First-principles data

According to LAK with a full core hole on r2SCAN geometries, an O atom (neighbours Ga at 1.78 Å (which has 4 O), In at 2.05 Å (5 O), In at 2.18 Å (6 O)) in a-InGaZnO (In:Ga:Zn = 2:3:1) (defect-free, quenched sample 5, 1 eV broadening, energy scale calibrated to ZnO's measured peak) (remark: such values missed their lab check; a learned potential made the glass) has an onset of the O K-edge absorption (where the cross-section reaches 0.25 Mb) of 531.92 eV, a centroid of the O K-edge absorption (over 528 to 548 eV) of 538.47 eV, a peak energy of the O K-edge absorption (1st of 3 peaks) of 533.4 eV, a peak energy of the O K-edge absorption (2nd of 3 peaks) of 537.9 eV and a peak energy of the O K-edge absorption (3rd of 3 peaks) of 540.1 eV.
According to r2SCAN with half a core hole, an O atom (of a hydroxyl; neighbours Ga at 1.98 Å (which has 5 O), In at 2.16 Å (6 O), In at 2.51 Å (7 O); H at 1.002 Å; 1.0 Å from the defect) at interstitial H (charge +1; as a hydroxyl; nearest metals Ga at 2.3 Å, Ga at 2.4 Å, In at 2.5 Å, Ga at 3.0 Å and In at 3.0 Å) in amorphous In-Ga-O with In:Ga = 1:2 (1 eV broadening, energy scale calibrated to ZnO's measured peak) (remark: such values missed their lab check; a learned potential made the glass) has an onset of the O K-edge absorption (where the cross-section reaches 0.25 Mb) of 533.43 eV, a centroid of the O K-edge absorption (over 528 to 548 eV) of 540.35 eV and a peak energy of the O K-edge absorption (the only peak) of 541.1 eV.
According to LAK with a full core hole on r2SCAN geometries, an O atom (neighbours Ga at 1.85 Å (which has 4 O), In at 2.12 Å (6 O), Zn at 2.13 Å (4 O), In at 2.52 Å (6 O)) in a-InGaZnO₄ obtained at a quenching rate of 3 K ps⁻¹ (defect-free, quenched sample 8, 1 eV broadening, energy scale calibrated to ZnO's measured peak) (remark: such values missed their lab check; a learned potential made the glass) has an onset of the O K-edge absorption (where the cross-section reaches 0.25 Mb) of 531.70 eV, a centroid of the O K-edge absorption (over 528 to 548 eV) of 538.33 eV, a peak energy of the O K-edge absorption (1st of 3 peaks) of 533.4 eV, a peak energy of the O K-edge absorption (2nd of 3 peaks) of 537.3 eV and a peak energy of the O K-edge absorption (3rd of 3 peaks) of 538.8 eV.
At the r2SCAN with half a core hole level, an O atom (neighbours Zn at 1.95 Å (which has 4 O), Zn at 2.03 Å (4 O), Zn at 2.16 Å (4 O), In at 2.25 Å (6 O)) in amorphous In-Zn-O with In:Zn = 1:5 (defect-free, quenched sample 3, 1 eV broadening, energy scale calibrated to ZnO's measured peak) (remark: such values missed their lab check; a learned potential made the glass) shows an onset of the O K-edge absorption (where the cross-section reaches 0.25 Mb) of 531.53 eV, a centroid of the O K-edge absorption (over 528 to 548 eV) of 538.13 eV, a peak energy of the O K-edge absorption (1st of 3 peaks) of 533.8 eV, a peak energy of the O K-edge absorption (2nd of 3 peaks) of 536.5 eV and a peak energy of the O K-edge absorption (3rd of 3 peaks) of 542.6 eV.
According to r2SCAN with a full core hole, an O atom (of a hydroxyl; neighbours Zn at 1.91 Å (which has 4 O), In at 2.30 Å (6 O); H at 0.976 Å; 0.98 Å from the defect) at interstitial H (charge +1; as a hydroxyl; nearest metals Zn at 2.4 Å, In at 2.6 Å, In at 2.8 Å, In at 2.9 Å and In at 3.0 Å) in amorphous In-Zn-O with In:Zn = 2:1 (1 eV broadening, energy scale calibrated to ZnO's measured peak) (remark: such values missed their lab check; a learned potential made the glass; the structure isn't a minimum in HSE06) has an onset of the O K-edge absorption (where the cross-section reaches 0.25 Mb) of 532.90 eV, a centroid of the O K-edge absorption (over 528 to 548 eV) of 539.30 eV, a peak energy of the O K-edge absorption (1st of 2 peaks) of 537.3 eV and a peak energy of the O K-edge absorption (2nd of 2 peaks) of 539.7 eV.
At the LAK with a full core hole on r2SCAN geometries level, an O atom (neighbours Zn at 1.95 Å (which has 4 O), Zn at 1.99 Å (5 O), Zn at 2.06 Å (5 O), In at 2.16 Å (6 O)) in a-InGaZnO (In:Ga:Zn = 1:1:2) (defect-free, quenched sample 6, 1 eV broadening, energy scale calibrated to ZnO's measured peak) (remark: such values missed their lab check; a learned potential made the glass) shows an onset of the O K-edge absorption (where the cross-section reaches 0.25 Mb) of 531.79 eV, a centroid of the O K-edge absorption (over 528 to 548 eV) of 538.85 eV, a peak energy of the O K-edge absorption (1st of 4 peaks) of 533.6 eV, a peak energy of the O K-edge absorption (2nd of 4 peaks) of 538.1 eV, a peak energy of the O K-edge absorption (3rd of 4 peaks) of 541.2 eV and a peak energy of the O K-edge absorption (4th of 4 peaks) of 543.1 eV.
According to r2SCAN with a full core hole, an O atom (of a hydroxyl; neighbours Ga at 1.98 Å (which has 5 O), Ga at 2.10 Å (5 O), In at 2.14 Å (6 O); H at 1.005 Å; 1.01 Å from the defect) at interstitial H (charge +1; as a hydroxyl; nearest metals Ga at 2.5 Å, Ga at 2.6 Å, In at 2.7 Å, In at 2.8 Å and In at 2.9 Å) in amorphous In-Ga-O with In:Ga = 2:1 (1 eV broadening, energy scale calibrated to ZnO's measured peak) (remark: such values missed their lab check; a learned potential made the glass) has an onset of the O K-edge absorption (where the cross-section reaches 0.25 Mb) of 533.94 eV, a centroid of the O K-edge absorption (over 528 to 548 eV) of 539.99 eV, a peak energy of the O K-edge absorption (1st of 3 peaks) of 535.6 eV, a peak energy of the O K-edge absorption (2nd of 3 peaks) of 538.5 eV and a peak energy of the O K-edge absorption (3rd of 3 peaks) of 541.4 eV.
According to LAK with a full core hole on r2SCAN geometries, the mean spectrum of 8 random O atoms in a-InGaZnO (In:Ga:Zn = 2:1:1) (defect-free, quenched sample 7, 1 eV broadening, energy scale calibrated to ZnO's measured peak) (remark: such values missed their lab check; a learned potential made the glass) has an onset of the O K-edge absorption (where the cross-section reaches 0.25 Mb) of 531.79 eV, a centroid of the O K-edge absorption (over 528 to 548 eV) of 538.40 eV, a peak energy of the O K-edge absorption (1st of 2 peaks) of 533.5 eV and a peak energy of the O K-edge absorption (2nd of 2 peaks) of 536.2 eV.
At the r2SCAN with a full core hole level, an O atom (of a hydroxyl; neighbours Ga at 1.94 Å (which has 4 O), Zn at 2.11 Å (4 O), Zn at 2.14 Å (4 O); H at 0.974 Å; 0.97 Å from the defect) at interstitial H (charge +1; as a hydroxyl; nearest metals Ga at 2.4 Å, Zn at 2.5 Å, Zn at 2.6 Å, Ga at 2.8 Å and Ga at 3.1 Å) in amorphous Ga-Zn-O with Ga:Zn = 2:1 (1 eV broadening, energy scale calibrated to ZnO's measured peak) (remark: such values missed their lab check; a learned potential made the glass) shows an onset of the O K-edge absorption (where the cross-section reaches 0.25 Mb) of 534.52 eV, a centroid of the O K-edge absorption (over 528 to 548 eV) of 539.22 eV and a peak energy of the O K-edge absorption (the only peak) of 537.7 eV.
At the r2SCAN with half a core hole level, an O atom (neighbours Zn at 1.93 Å (which has 4 O), Zn at 1.96 Å (4 O), In at 2.17 Å (6 O), In at 2.35 Å (6 O)) in amorphous In-Zn oxide (In:Zn = 1:2) (defect-free, quenched sample 3, 1 eV broadening, energy scale calibrated to ZnO's measured peak) (remark: such values missed their lab check; a learned potential made the glass) shows an onset of the O K-edge absorption (where the cross-section reaches 0.25 Mb) of 531.30 eV, a centroid of the O K-edge absorption (over 528 to 548 eV) of 538.74 eV, a peak energy of the O K-edge absorption (1st of 4 peaks) of 533.5 eV, a peak energy of the O K-edge absorption (2nd of 4 peaks) of 536.6 eV, a peak energy of the O K-edge absorption (3rd of 4 peaks) of 538.2 eV and a peak energy of the O K-edge absorption (4th of 4 peaks) of 543.1 eV.
At the r2SCAN with half a core hole level, an O atom (neighbours Ga at 1.82 Å (which has 5 O), Ga at 1.89 Å (5 O), Ga at 1.92 Å (5 O)) in amorphous In-Ga-O with In:Ga = 1:5 (defect-free, quenched sample 7, 1 eV broadening, energy scale calibrated to ZnO's measured peak) (remark: such values missed their lab check; a learned potential made the glass) shows an onset of the O K-edge absorption (where the cross-section reaches 0.25 Mb) of 532.59 eV, a centroid of the O K-edge absorption (over 528 to 548 eV) of 540.20 eV, a peak energy of the O K-edge absorption (1st of 3 peaks) of 534.6 eV, a peak energy of the O K-edge absorption (2nd of 3 peaks) of 538.7 eV and a peak energy of the O K-edge absorption (3rd of 3 peaks) of 541.8 eV.
At the LAK with a full core hole on r2SCAN geometries level, an O atom (neighbours In at 2.06 Å (which has 5 O), In at 2.14 Å (5 O), In at 2.14 Å (5 O)) in amorphous In-Ga oxide (In:Ga = 3:1) (defect-free, quenched sample 8, 1 eV broadening, energy scale calibrated to ZnO's measured peak) (remark: such values missed their lab check; a learned potential made the glass) shows an onset of the O K-edge absorption (where the cross-section reaches 0.25 Mb) of 531.05 eV, a centroid of the O K-edge absorption (over 528 to 548 eV) of 538.40 eV, a peak energy of the O K-edge absorption (1st of 5 peaks) of 532.6 eV, a peak energy of the O K-edge absorption (2nd of 5 peaks) of 535.8 eV, a peak energy of the O K-edge absorption (3rd of 5 peaks) of 538.3 eV and a peak energy of the O K-edge absorption (4th of 5 peaks) of 544.5 eV.